Simulation summary

hydroxylated m-ZrO2(-111) at a bridging OH coverage of 4.5 nm⁻², C atom (bonded to 3 H and C; C-C 1.53 Å) of intact adsorbed AlEt3, adsorption density 0.75 nm⁻²
functional: HSE06 ΔSCF on r2SCAN+rVV10 geometries
remark: its lab check passed, but had no case like this; a bond of the surface opens
C 1s binding energy (referenced to the vacuum level of the adsorbate-free surface, calibrated to one measured line): 289.29 eV